Computed values

Crystal & Space group & Theory & Remark & Result & lab value \\
\hline
C5H6N3Br & P-1 & r2SCAN+rVV10 & - & elastic modulus c45 0.2 GPa; elastic modulus c46 -0.3 GPa; elastic modulus c56 2.0 GPa & - \\
Ca2PdPt2 & Immm & r²SCAN & metallic, and in good metals electrons carry most of the heat & electronic contribution to the thermal conductivity at 300 K (Wiedemann–Franz law) 43 W/(m·K); bulk/shear modulus ratio 2.75; longitudinal speed of sound 3.98 km s⁻¹; v_t 1.97 km s⁻¹; average sound velocity 2.21 km s⁻¹; characteristic Debye temperature Θ 239 K; minimum lattice thermal conductivity κ_min 0.58 W/(m·K) & - \\
Au1 Cu2 Pd1 & Pmmn & r²SCAN & - & 4d-projected local density of states at the Fermi level per eV per palladium atom 0.23; 3d-projected local density of states at the Fermi level per eV per copper atom 0.11; 5d-projected local density of states at the Fermi level per eV per gold atom 0.064 & - \\
NaPaOSe2 & Cmcm & r²SCAN & - & electron occupation of the 6d subshell per protactinium atom 2.0; Pa 6d-band center vs. VBM (occupied states) -3.64 eV; electron occupation of the 5f subshell per protactinium atom 1.6; Pa 5f-band center vs. VBM (occupied states) -2.19 eV; electron occupation of the 2p subshell per oxygen atom 4.5; O 2p-band center vs. VBM (occupied states) -4.19 eV & - \\
Cl6 Cr1 K1 V1 & P-31c & r2SCAN+U+rVV10 & - & distance to the convex hull 12 meV/atom; calculated density 2.53 g/cc & - \\
Co2 Nb1 Ta2 W1 & Fmm2 & r²SCAN & - & average Bader volume of Ta 15.3 Å3; average Bader volume of Nb 14.1 Å3; average Bader volume of W 18.3 Å3; average Bader volume of Co 13.4 Å3 & - \\
Hg1 P2 & P6_3/mmc & GW (G0W0@r2SCAN) & - & computed E_g (direct) 0.93 eV; quasi-particle pole strength at the valence band top 0.77; quasiparticle weight at the conduction band minimum 0.78; computed SOC-corrected band gap 0.69 eV; computed lowest direct bandgap including spin-orbit interaction 0.91 eV & - \\
Cu1 Gd1 S1 Te1 & P2_1/c & r²SCAN & - & shortest Cu–S bond length 2.28 Å; shortest Cu–Te bond length 2.60 Å; shortest Gd–S bond length 2.79 Å & - \\
Al6 Ni5 Zn1 & Cmmm & r²SCAN & - & bare intraband plasma frequency ħω_p 6.10 eV; unscreened plasma energy (minimum over polarisation directions) 5.75 eV; lowest volume plasmon energy E_p 17.52 eV; solar absorptance of an opaque sample 39 %; daylight transmission at 10 nm thickness 23 %; width of the hyperbolic frequency range 0.00 eV & - \\
Nb1 Sn2 & P6_222 & r²SCAN & - & computed E_g 0.00 eV & Nb1 Sn2 (Fddd): band gap = 0 eV (a metal, no gap) \\
Cu1 Na1 Pu1 Se2 Te1 & P2_1/m & r2SCAN+rVV10 & - & shortest Cu–Se bond length 2.50 Å; shortest Cu–Te bond length 2.62 Å; shortest Pu–Se bond length 2.81 Å; shortest Na–Se bond length 2.99 Å & - \\
C18H10F4N2O5Zn & P-1 & r2SCAN+rVV10 & - & shortest H–O bond length 0.99 Å; shortest H–C bond length 1.08 Å; shortest C–O bond length 1.25 Å; shortest C–F bond length 1.33 Å; shortest N–C bond length 1.33 Å; closest C–C contact distance 1.38 Å & - \\
Rb2Ga2As2O & C2/m & r2SCAN+rVV10 & - & distance to the convex hull 2 meV/atom; E_coh 3.39 eV/atom; calculated density 4.73 g/cc & - \\
Ni6 Pt1 V1 & P-6m2 & r²SCAN & - & μ_V -1.00 μ_B; μ_Pt 0.19 μ_B & - \\
Ni1 Pt4 Ta1 & Cmmm & r²SCAN & - & reflectance at 450 nm 59 %; reflectance at 550 nm 58 %; reflectance at 633 nm 66 %; reflectance at 650 nm 66 % & - \\
Au1 N1 Sc2 Ti1 & P4/mmm & r²SCAN & - & average Bader charge of Sc 1.63 e; average Bader charge of Ti 1.40 e; average Bader charge of Au -2.65 e; average Bader charge of N -2.00 e & - \\